Calculated properties

Compound	Symmetry	Case	Method	Remark	Result
amorphous In-Ga-Zn oxide (In:Ga:Zn = 3:1:1)	-	O atom (of a hydroxyl; neighbours In at 2.18 Å (which has 6 O), In at 2.23 Å (5 O), In at 2.32 Å (5 O); H at 0.998 Å; 1.0 Å from the defect) at interstitial H (charge +1; as a hydroxyl; nearest metals In at 2.6 Å, Ga at 2.7 Å, In at 2.7 Å, In at 2.9 Å and In at 3.0 Å), 1 eV broadening, energy scale calibrated to ZnO's measured peak	r2SCAN with half a core hole	such values missed their lab check; a learned potential made the glass	E_onset (O K-edge, σ = 0.25 Mb) 533.10 eV; normalized first moment of the O K-edge XAS spectrum over 528–548 eV 540.06 eV; O K-edge XANES peak energy (peak 1 of 3) 534.8 eV; energy of the 2nd of 3 maxima in the oxygen K-edge X-ray absorption spectrum 537.6 eV; O K-edge absorption peak energy (3rd of 3 peaks) 540.2 eV
alpha-Al2O3	-	nearest-neighbor Ca_Al–Cl_O pair, most stable configuration of each charge state	DD-r2SCAN	the supercell may bias an open shell's anisotropy; not checked against measurements	algebraically smallest eigenvalue of Pij, the elastic dipole tensor, in the +2 charge state with EF at the valence-band edge (positive if the crystal expands) 29.6 eV; middle of the three eigenvalues of the elastic dipole P, charge state q = +2, Fermi level pinned at the VBM, P > 0 for expansion 39.8 eV; largest eigenvalue of the defect force-dipole tensor at charge +2, with the Fermi level at the valence band edge (positive when the defect expands the lattice) 54.8 eV
α-cristobalite SiO2(101) slab bearing 4.9 single silanols (≡Si-OH) per square nanometer of surface	-	band of the O-H stretch of hydrogen-bonded OH bonded to Si (one mode per cell) at the reacting site before the step O-HfCl3* + H2Se → O-HfCl2(SeH)* + HCl (earlier: HfCl4 binds at O-H and loses Cl as HCl), 1.6 nm² surface cell	r2SCAN+rVV10	not checked against measurements	infrared intensity I⊥ (per cell, field perpendicular to the surface plane) 110 km/mol
the reaction CH2C(O)CHC(CH)O* → CHC(O)CHC(CH)O* + H* on Ir(100)	-	-	harmonic transition-state theory on RPBE//rev-vdW-DF2	-	log10 of the forward rate constant in s⁻¹ at 200 °C 8.6; log10 of the forward rate constant in s⁻¹ at 300 °C 9.4; log10 of the forward rate constant in s⁻¹ at 400 °C 9.9; base-10 logarithm of the per-site reverse rate constant in s⁻¹ at 300 °C and unit coverages 6.8
aqueous [GeF2(H2O)] complex	-	trigonal pyramidal, spin multiplicity 1	B3LYP-D4/C-PCM with 12 explicit outer waters	-	av. Ge–F bond distance 1.883 Å; mean Ge–O(aqua) distance 1.985 Å; no. of H-bonds donated to outer H₂O 2; number of hydrogen bonds donated to the solute by outer-shell water molecules 3
N2H4* → 2 NH2* on Cp-precovered Ru(10-15) (1.8 Cp/nm²)	-	1.69 nm² cell	RPBE//rev-vdW-DF2	-	intrinsic activation energy of the surface step, from the adsorbed reactant 0.19 eV; activation energy of the reverse reaction from the separately adsorbed products 2.78 eV
hydroxylated m-HfO2(-111) (2.3 terminal OH nm⁻², 2.3 bridging OH nm⁻²)	-	reaction O-H* + SiH(NMe2)3 → O-SiH(NMe2)2* + HNMe2 (first ligand exchange), cell area 1.31 nm²	HSE06-D3(BJ)//r2SCAN+rVV10	-	computed energy gap of the unreacted thin slab including surface states 5.93 eV; E_HOMO (slab, vs. vacuum, before reaction) -7.75 eV; slab LUMO energy relative to vacuum before the reaction step -1.82 eV
amorphous Ga-Zn oxide (Ga:Zn = 2:1)	-	O atom (bonded to 2 Ga and 1 Zn; 3.64 Å from the defect) at an O vacancy holding two H (charge +2; as one H on metal and a hydroxyl; the missing O was bonded to 2 Ga and 1 Zn; nearest metals Ga at 1.7 Å, Zn at 2.0 Å, Ga at 2.5 Å, Zn at 2.9 Å and Ga at 3.1 Å)	HSE06 on r2SCAN geometries	such values missed their lab check; a learned potential made the glass; includes a lasting rearrangement of the glass	¹⁷O quadrupole coupling C_Q (eQV_zz/h) 5.79 MHz
zinc-blende CdTe	F-43m	interstitial Ar	r2SCAN+rVV10	-	Q_Bader(Ar), q = 0 -0.11 e
β-Si3N4(0001) with NH2 and NH coverages of 6.0 and 6.0 nm⁻²	-	band of the antisymmetric Si-N stretch of N bonded to Hf and two Si (one mode per cell) at the reacting site before the step N-HfCl3* + N2H4 → N-HfCl2(NHNH2)* + HCl (earlier: HfCl4 binds at N-H and loses Cl as HCl), 1.5 nm² surface cell	DFT-PBEsol	such values missed their lab check in r2SCAN+rVV10	vibrational frequency in the harmonic approximation 1032 cm-1
4H-SiC	-	nearest-neighbor Si_C–Si_C pair, 4H polytype, charge +1, spin 1/2, on the hexagonal site of C and the hexagonal site of C, about Cs symmetry, nucleus: Si with 4 C at 1.85 to 1.90 Å, 3.72 Å from the atom with the most spin, mean of 2 alike	DFT-HSE06	-	spin density integrated over the atom's Voronoi cell 0.005 electrons; s-orbital spin population in the atom's PAW sphere 0.001 electrons; Np↑ − Np↓ in the atom's PAW sphere 0.002 electrons; d-orbital spin population in the atom's PAW sphere 0.002 electrons
the third intermediate in the aqueous cleavage of the Zr-O bond of Zr(OH)2F-OZr(OH)3 (a cluster model of ZrO2) by H2O2 (keeping its O-O bond)	-	3 further explicit waters, etchant at 1 mol/L, a path on which the metal first binds the new group; at this point: with the bond whole and a new group other than water on the metal	ωB97M-V/SMD//B3LYP-D4	-	Zr–O(leaving group) Wiberg bond index 0.93; IAO atomic charge at the Zr centre 1.69 e; IAO charge q(O) of the leaving atom -0.81 e
ordered Mg0.75Cd0.25Te	No. 215	Mo_Mg, atomically ordered alloy	DFT-HSE06	spin-orbit coupling matters here, and is left out; less sure for a partly filled d or f shell; the host's gap may be too narrow	(+2/+1) level relative to the valence band maximum 0.54 eV; (+2/+1) level's depth below the conduction band minimum 2.22 eV; (+1/0) level relative to the valence band maximum 1.22 eV; donor ionization energy (+1/0) 1.53 eV; acceptor ionization energy (0/-1) 2.14 eV; (0/-1) level's depth below the conduction band minimum 0.61 eV
Ta4N5	No. 87	C_i, energetically most favorable site, C–N coordination number 1, host N moved off regular sites, C supplied by CH4 releasing H2	r2SCAN+rVV10 on rescaled r2SCAN geometries	not checked against measurements	dissolution energy neglecting zero-point vibrations 4.23 eV; dissolution energy with r2SCAN zero-point correction 3.70 eV
Mo3Si	Pm-3n	free-standing 1.12 nm thick (110) film, 13 atomic layers, both faces Si-terminated, 300 K, current along [001]	PBEsol + non-self-consistent spin-orbit coupling on rescaled r2SCAN geometries	not checked against measurements	width-normalized ballistic conductance at ΔEF = -0.2 eV 6.81 G₀/nm; width-normalized ballistic conductance at ΔEF = -0.1 eV 6.81 G₀/nm; width-normalized ballistic conductance at ΔEF = +0.1 eV 9.42 G₀/nm; width-normalized ballistic conductance at ΔEF = +0.2 eV 9.45 G₀/nm
HfSiO4	I41/amd	Si on Hf's site next to Si on Hf's site, charge +2, spin 1, about C1 symmetry, nucleus: O with 1 Si at 1.63 Å and 2 Hf at 2.12 to 2.33 Å, 4.45 Å from the atom with the most spin	DFT-HSE06	-	Np↑ − Np↓ in the atom's PAW sphere 0.051 electrons
gas-phase dissociative electron attachment e⁻ + PtCpMe3 → PtCpMe2 + CH3⁻	-	-	B2GP-PLYP-D3(BJ)//ωB97X-D3(BJ)	not checked against measurements	reaction threshold energy from thermochemistry at 0 K 2.36 eV
OsAl	Pm-3m	free-standing 0.75 nm thick (100) film, 5 atomic layers, both faces Al-terminated, 300 K, current along [011]	DFT-r2SCAN	not checked against measurements	ballistic conductance divided by width (Gb/W) 5.37 G₀/nm; specific ballistic conductance Gb/A 0.555 ×10¹⁵ S/m²; ballistic conductance per unit area relative to bulk 0.409; conductivity normalised by its bulk value at the same constant τ 0.405
(111)-oriented bixbyite Y2O3 fluorinated to 3.1 bridging F per nm² and then covered with 4.1 adsorbed HF per nm²	-	1.94 nm² supercell	r2SCAN+rVV10	a rebuilt layer, which a real surface needn't reach	valence band maximum of the slab's upper half relative to vacuum -5.53 eV; conduction band minimum of the slab's upper half relative to vacuum -1.16 eV
CuAl2	No. 140	Ru_Cu + C_i defect complex, θ-type cell of 96 sites, r = 2.39 Å, 2 common host neighbours, 4 Al around C	DFT-r2SCAN	-	V_rel(pair) − ΣV_rel(isolated defects) -2.4 Å^3; maximum displacement d_max of the host atoms 0.34 Å; q_Bader(Ru) -3.19 e; closest Ru-Al contact 2.54 Å; off-centre shift of ruthenium relative to its lattice site 0.17 Å; q_Bader(C) -2.57 e
wurtzite AlN	-	nearest-neighbor Be_Al–V_N pair, charge state -1, Cs symmetry	DFT-r2SCAN	-	mean Be–N distance (defect Be to 3 N neighbours) 1.722 Å; net integrated spin magnetization 1 μB
bare Al(111)	-	N atom (bonded to 2 C and Ti, and to Al of the surface; one of 2 alike) of intact adsorbed Ti(NMe2)4, coverage 0.91 per nm²	PBEsol ΔSCF on r2SCAN+rVV10 geometries	its lab check passed, but had no case like this; partly dissociated, with a bond stretched by over 18%	EB(N 1s) (EF = 0, calibrated to one experimental line) 398.75 eV
arsenic-substituted Al0.75Sc0.25N in the layered hexagonal structure held planar, with 8.33% of anion sites occupied by As	-	fully relaxed, single Al36Sc12N44As4 SQS	r2SCAN+rVV10	not checked against measurements	energy relative to the wurtzite-type (B4) structure 234.3 meV per formula unit
bare Si(100) slab with p(2×2) dimer buckling	-	F atom (bonded to Ta, and to Si of the surface) of intact adsorbed TaF5, coverage = 0.85/nm2	PBEsol ΔSCF on r2SCAN+rVV10 geometries	not checked against measurements; partly dissociated, with a bond stretched by over 18%	F 1s CLS relative to gas-phase TaF5 (F bonded to Ta, averaged over 5 atoms) -1.91 eV
MoO2(CH3)I* + H* → MoO2I* + CH4* on Mo(111)	-	-	RPBE//rev-vdW-DF2	this method puts whole depositions too far uphill; a pose with a barely broken bond is lower	reaction energy at infinite separation of the adsorbed species -0.33 eV
transition state of the gas-phase ligand exchange Ru(CH2CHCH2)2(cod) + SiH2Cl2 → Ru(CH2CHCH2)(cod)Cl + SiH2ClCH2CHCH2	-	singlet path; cod: 1,5-cyclooctadiene	ωB97X-D3(BJ)	-	length of the forming Si–C bond 2.22 Å; Mayer bond order (MBO) of the Si–C bond being formed 0.58
gas-phase abstraction Rh(EtCp)(cod) + CH3 → Rh(cyclo[C(CH2CH2)CHCHCHCH])(cod) + CH4	-	cod: 1,5-cyclooctadiene	transition-state theory with Eckart tunneling on ωB97M-V//ωB97X-D3(BJ)	not checked against measurements	log10(k∞/k_coll) at 100 °C -11.1; log10(k∞/k_coll) at 200 °C -9.9; log10(k∞/k_coll) at 300 °C -9.0; log10(k∞/k_coll) at 400 °C -8.4
solid Zn2(C9H18NO)2(Et)2 (C9H18NO has SMILES CC1(C)CCCC(C)(C)N1[O-])	-	molecular crystal (P-1, 1 f.u. per primitive cell), disordered crystal modelled with a single ordered arrangement	r2SCAN+rVV10//rev-vdW-DF2	the same calculation in rev-vdW-DF2 missed its lab check on differences between like compounds; melting and decomposition are ignored	log10 vapour pressure (Pa) at 25 °C -6.6; log10 vapour pressure (Pa) at 125 °C -0.3; log10 vapour pressure (Pa) at 175 °C 1.7; log10 vapour pressure (Pa) at 225 °C 3.4; sublimation temperature at 1 Torr vapor pressure 459 K
amorphous In-Ga-Zn oxide (In:Ga:Zn = 3:2:1)	-	In atom (bonded to 5 O; to 6 O without the defect; 2.94 Å from the defect) at interstitial H (charge -1; as H on metal; nearest metals In at 1.8 Å, Ga at 2.4 Å, Ga at 2.9 Å, In at 2.9 Å and Zn at 3.0 Å)	LAK on r2SCAN geometries	such values missed their lab check, which had only other elements; a learned potential made the glass; usually not the lowest form at this charge	¹¹⁵In NQCC (C_Q) 235 MHz
3C-GaP	-	Mn_Ga	DFT-r2SCAN	-	nearest-neighbor Mn-P distance (charge state 0) 2.36 Å; Δr(Mn) from the lattice site, q = 0 0.03 Å; nearest-neighbor Mn-P distance (charge state -1) 2.38 Å; Δr(Mn) from the lattice site, q = -1 0.05 Å
amorphous In-Ga-Zn oxide (In:Ga:Zn = 5:1:6)	-	O atom (bonded to 2 In and 2 Zn; 3.82 Å from the defect) at interstitial H (charge -1; as a hydroxyl; nearest metals In at 2.7 Å, Zn at 2.7 Å, Ga at 2.8 Å, Zn at 2.8 Å and Zn at 3.3 Å)	DFT-r2SCAN	such values missed their lab check; a learned potential made the glass; it may ionize in a larger cell; metals trap two of the electrons, and in HSE06 such forms are almost never as stable as charge +1	¹⁷O quadrupole coupling C_Q (eQV_zz/h) -2.15 MHz; asymmetry parameter of the nuclear quadrupole interaction 0.54
gaseous Pt(CO)3(SMe2)⁻	-	doublet, in loosely held pieces, anion of: tricarbonyl(dimethyl sulfide)platinum	ωB97X-D3(BJ)	-	energy of zero-point vibrations 2.714 eV